Calculated properties

compound & space group & case & method & result \\
\hline
tetragonal NbO8Sc2Ta & No. 82 & - & vdW-DF2 & hole effective mass (harmonic mean over directions) 1.780 mₑ \\
Li2NiTa2O7 & Cmcm & - & DFT-r2SCAN & maximum site-projected spin moment 1.660 μB \\
monoclinic GeO8Si3 & No. 5 & - & DFT-PBEsol & V/N 14.7 A^3/atom \\
Ge5Si3 & P3m1 & -3.6% uniaxial strain along [0001] & DFT-PBEsol & average Poisson strain 0.708 % \\